Task: estimate the DFT-r2SCAN result for the (001) surface of Zr2SiAsSe2 (P-4m2).
Answer: electron work function 4.67 eV

Task: estimate the DFT-r2SCAN result for SnSc₄BaSbTe₄ (No. 10).
Answer: surface energy for the energetically favored orientation and termination 0.42 J/m2